Simulation summary

Q: What does CCSD(T)//ωB97X-D3(BJ) give for the ionizing collision of an electron with a free HfCl4 molecule producing HfCl3 + Cl⁺ + 2e (remark: not checked against measurements)?
A: The thermochemical threshold energy at 0 K is 18.10 eV.